DFT results

According to r2SCAN with spin–orbit coupling, PdPtS2 [Pmmm] (remark: The undoped crystal's own electrons and holes change the coefficient by 10 μV/K or more up to 10¹⁹ per cm³ at 300 K, up to 10²⁰ at 600 K and up to 10²⁰ at 900 K, and the second set's often at heavier doping and lower temperature too. Those values hang on the gap, and on giving electrons and holes the same relaxation time. r2SCAN usually makes a gap too narrow. HSE06 gives these bands a gap of 0.96 eV) has an intrinsic carrier concentration at 300 K of 1.2e+18 cm^-3, an intrinsic carrier concentration at 600 K of 2e+19 cm^-3 and an intrinsic carrier concentration at 900 K of 7.2e+19 cm^-3.